Calculations on a neutral vacancy on the magnesium sublattice (V_Mg) (9-fold site) in Mg4Ga2N (#141) (relative to the pure elements, supercell of 28 atoms) with r²SCAN yield a formation energy of 1.4 eV.

With HSE06, we obtain for a neutral vacancy on the chlorine sublattice (V_Cl) in a sheet of AsSeCl (relative to the pure elements, supercell of 36 atoms) (remark: doubtful: it includes the strain energy of another functional's geometry) a formation energy of 1.7 eV.